- single Cu adatom on a pseudomorphic Rh monolayer on Cu(111): PBEsol (remark: not checked against measurements; the added element's arrangement is assumed) hopping diffusion barrier in the easiest direction 0.075 eV